Compound & Symmetry & Case & Theory & Remark & Result \\
\hline
SrPb & Cmcm & - & PBE+D3 & - & density of states within about 0.2 eV of the Fermi level 0.450 states/eV per atom; mean Fermi velocity 4.512 10⁵ m/s \\
CuScAsCl & - & 2D sheet & DFT-LDA & - & density of states within about 0.2 eV of the Fermi level 0.945 states/eV per atom \\
ordered Sn$_{0.5}$Ge$_{0.5}$Pb$_2$ & P3m1 & at 1.5 GPa & DFT (PBE) & - & density of states within about 0.2 eV of the Fermi level 0.201 states/eV per atom \\
TiOCl2 & P4/mmm & - & HSE06 hybrid DFT & - & computed band gap 2.40 eV \\
LaCo2In7 & I4/mmm & - & DFT (PBE) & - & lattice constant a 4.577 Å; lattice constant c 21.96 Å \\
FeCoMnNi & Pmmm & on the lattice of FeCoPdNi & DFT (PBEsol) & - & density of states within about 0.2 eV of the Fermi level 1.651 states/eV per atom; spin polarisation near the Fermi level -12.79 %; largest spin moment on one atom 2.809 μB \\
Ta$_3$Hf$_2$CrSb$_2$ & Pm & - & DFT (PBE) & - & mean distance from the Cr site to its 14 nearest neighbours 3.102 Å \\
ordered CdS$_{0.75}$Se$_{0.25}$ & R3m & - & DFT (PBE) & doubtful & static dielectric constant 10.9 \\